crystal	system	functional	remark	result
amorphous 2:3:1 indium-gallium-zinc oxide	Ga atom (with a share of the trapped electrons; neighbours O at 1.83, 1.88 and 1.94 Å; nearest metal Ga at 2.48 Å; 1.69 Å from the defect) at an O vacancy (charge 0; the missing O was bonded to 1 In and 2 Ga; nearest metals Ga at 1.4 Å, Ga at 1.7 Å, In at 2.3 Å, Ga at 3.5 Å and Zn at 3.6 Å)	r2SCAN ΔSCF	not checked against measurements; a learned potential made the glass	EB(Ga 2p) − ⟨EB(Ga 2p, defect-free film)⟩ -0.29 eV
low-density amorphous InGaZnO4 (5.53 g/cm³)	Ga atom (neighbours O at 1.83, 1.87 and 1.88 Å; H at 1.62 Å; nearest metal Ga at 2.97 Å; 1.62 Å from the defect) at an O vacancy holding one H (charge -1; as H on metal; the missing O was bonded to 1 In, 1 Ga and 2 Zn; nearest metals Ga at 1.9 Å, Zn at 2.0 Å, In at 2.2 Å, Zn at 2.7 Å and Ga at 3.5 Å)	HSE06 ΔSCF on r2SCAN geometries	not checked against measurements; a learned potential made the glass; it may ionize in a larger cell; metals trap two of the electrons, and in HSE06 such forms are almost never as stable as charge +1; without the cell's charged background, about 0.2 eV higher per unit of positive charge	EB(Ga 2p) − ⟨EB(Ga 2p, defect-free film)⟩ 0.17 eV
amorphous In-Ga-Zn oxide (In:Ga:Zn = 5:1:3)	Ga atom (with a share of the trapped electrons; neighbours O at 1.85, 1.89 and 1.90 Å; nearest metal In at 2.67 Å; 5.32 Å from the defect) at interstitial H (charge -1; as a hydroxyl; nearest metals Ga at 2.4 Å, In at 2.4 Å, In at 2.7 Å, Ga at 2.9 Å and In at 2.9 Å)	LAK ΔSCF on r2SCAN geometries	not checked against measurements; a learned potential made the glass; the structure isn't a minimum in HSE06; metals trap two of the electrons, and in HSE06 such forms are almost never as stable as charge +1; includes a lasting rearrangement of the glass; without the cell's charged background, about 0.2 eV higher per unit of positive charge	EB(Ga 2p) − ⟨EB(Ga 2p, defect-free film)⟩ -0.41 eV
amorphous ternary oxide containing indium and gallium in a mole ratio of 2 to 1	Ga atom (neighbours O at 1.90, 1.91, 1.97 and 2.02 Å; H at 1.72 Å; nearest metal Ga at 3.11 Å; 1.72 Å from the defect) at an O vacancy holding one H (charge +1; as H on metal; the missing O was bonded to 1 In and 2 Ga; nearest metals Ga at 2.1 Å, Ga at 2.5 Å, In at 3.1 Å, Ga at 3.2 Å and Ga at 3.6 Å)	r2SCAN ΔSCF	not checked against measurements; a learned potential made the glass; without the cell's charged background, about 0.2 eV higher per unit of positive charge	EB(Ga 2p) − ⟨EB(Ga 2p, defect-free film)⟩ 0.01 eV
amorphous 1:3:2 indium-gallium-zinc oxide	Ga atom (with a share of the trapped electrons; neighbours O at 1.89, 1.92 and 1.94 Å; nearest metal Zn at 2.38 Å; 3.25 Å from the defect) at interstitial H (charge -1; as a hydroxyl; nearest metals Zn at 2.4 Å, Zn at 2.5 Å, Ga at 2.5 Å, Zn at 2.8 Å and In at 3.1 Å)	LAK ΔSCF on r2SCAN geometries	not checked against measurements; a learned potential made the glass; metals trap two of the electrons, and in HSE06 such forms are almost never as stable as charge +1; includes a lasting rearrangement of the glass; without the cell's charged background, about 0.2 eV higher per unit of positive charge	EB(Ga 2p) − ⟨EB(Ga 2p, defect-free film)⟩ -0.85 eV
amorphous ternary oxide containing indium and gallium in a mole ratio of 3 to 1	Ga atom (with a share of the trapped electrons; neighbours O at 1.86, 1.89 and 1.90 Å; nearest metal In at 2.59 Å; 2.46 Å from the defect) at interstitial H (charge -1; as a hydroxyl; nearest metals Ga at 2.5 Å, In at 2.6 Å, In at 2.9 Å, Ga at 3.0 Å and In at 3.1 Å)	HSE06 ΔSCF on r2SCAN geometries	not checked against measurements; a learned potential made the glass; metals trap two of the electrons, and in HSE06 such forms are almost never as stable as charge +1; without the cell's charged background, about 0.2 eV higher per unit of positive charge	EB(Ga 2p) − ⟨EB(Ga 2p, defect-free film)⟩ -0.16 eV
amorphous Al2O3 on amorphous InGaZnO4	Ga atom (bonded to 4 O at 1.88 to 2.15 Å and 1 N at 2.04 Å; bonded to the added N; 1.1 Å into the amorphous InGaZnO4 from the interface) at an O vacancy with added N (charge +1; 0.1 Å into the amorphous InGaZnO4 from the interface) in a stack	PBEsol ΔSCF on HSE06 geometries	atoms' shifts narrowly missed their lab check; one small model of the interface; includes a wider rearrangement of the stack	Ga 2p chemical shift relative to the same atom in the absence of the defect 0.16 eV; initial-state contribution to the Ga 2p core-level shift relative to the same atom without the defect 0.31 eV; final-state term of ΔEB(Ga 2p) relative to the same atom in the defect-free model -0.15 eV
β-Ga2O3	nearest-neighbor V_O–V_O pair, charge 0, on the O site with 3 Ga at 1.84 to 1.94 Å, atom: Ga with 3 O at 1.89 to 1.93 Å and 1 Ga at 2.49 Å, 1.6 Å from the defect	r2SCAN ΔSCF	such values missed their lab check, which had only other elements	Ga 2p binding energy shift with respect to the corresponding site in the pristine bulk -0.33 eV; ΔEB(Ga 2p) relative to the perfect-crystal Ga site average -0.29 eV; Ga 2p BE shift due to initial-state effects, relative to the same lattice site in the pristine bulk 0.14 eV; final-state contribution to the Ga 2p core-level shift relative to the same site in the perfect crystal -0.47 eV